Calculations on Ta₃NbRu₂ [Amm2, no. 38] with MACE-MPA-0 (machine-learned potential) yield an E_f of -0.28 eV per atom.
Calculations on InAl₄Sb₅ [I-4, no. 82] with LDA yield an E_f of -0.18 eV per atom.
With r²SCAN+rVV10, we obtain for In₆P₃BiSb₂ [P3m1, no. 156] (remark: doubtful: it includes the strain energy of another functional's geometry) an E_f of -0.17 eV per atom.
With LDA, we obtain for CsRb₃Se₂ [P-4m2, no. 115] an E_f of -1.11 eV per atom.
Calculations on TlBiF₄ [P4/mmm, no. 123] with SevenNet-l3i5 (machine-learned potential) yield an E_f of -2.25 eV per atom.
Calculations on Ti₆HfSiC₄ [P-6m2, no. 187] with vdW-DF2 yield an E_f of -0.72 eV per atom.
With r²SCAN, we obtain for C₃Ge₂Si [Imm2, no. 44] an E_f of 0.47 eV per atom.
With SCAN, we obtain for ScNiAs [F-43m] an E_f of -1.10 eV per atom.